DFT results

Crystal; Space group; Functional; Remark; Result
Y3ScO6; R-3, rhombohedral; DFT-PBEsol; -; theoretical smallest direct gap 4.556 eV
Y4Ir7Ge6; Im-3m, cubic; PET-OMAD-S (machine-learned potential); without LO-TO splitting; highest zone-center phonon 250 cm-1
Co3Ni5Sn4; P3m1, trigonal; DFT-PBEsol; doubtful; magnetic moment 0.08 μB/atom
Y2Mn3CoGe4; P-4m2, tetragonal; DFT-PBEsol; -; theoretical band gap 0.00 eV